Computed values

[DFT-r2SCAN] a-InGaZnO4 (low density, 5.24 g/cc), Ga atom (bonded to 4 O; 3.69 Å from the defect) at an O vacancy (charge 0; the missing O was bonded to 1 In and 2 Zn; nearest metals In at 1.7 Å, Zn at 1.7 Å, Zn at 2.9 Å, Ga at 3.1 Å and Ga at 3.3 Å) (remark: not checked against measurements; a learned potential made the glass; with the core hole its sign may differ): initial-state Ga 1s binding-energy shift (relative to its element's mean in the defect-free film) = 0.58 eV, initial-state Ga 1s binding-energy shift (relative to the same atom without the defect) = 0.16 eV